{"compound": "orthorhombic Rh-Pd-Zn compound RhPd₅Zn₆", "space_group": "Cmmm", "method": "r²SCAN", "intraband plasma frequency [eV]": 5.75, "root-mean-square Fermi velocity [×10⁵ m/s]": 8.31, "λ × ρ0 [×10⁻¹⁶ Ω m²]": 13.5, "minimum unscreened plasma frequency [eV]": 5.32, "ωp,max [eV]": 6.32, "ρλ product along the best axis [×10⁻¹⁶ Ω m²]": 10.7}
{"compound": "orthorhombic Hf-Rh-Ga compound HfRhGa₂", "space_group": "Cmcm", "method": "r²SCAN", "dNN(Rh–Ga) [angstrom]": 2.51, "dNN(Hf–Rh) [angstrom]": 2.74}
{"compound": "monoclinic Rb₂Ce₂NpS₆ (rubidium cerium neptunium sulfide)", "space_group": "C2/m", "method": "r2SCAN+rVV10 shifted to the HSE06 gap", "n(589 nm, E ⊥ ab)": 1.96, "refractive index for 589 nm light polarised parallel to the a-axis": 2.49, "nb(589 nm)": 2.49}
{"compound": "Cu3Au3Zn", "space_group": "P63/m", "method": "r²SCAN", "g(EF) [per eV per atom]": 0.26}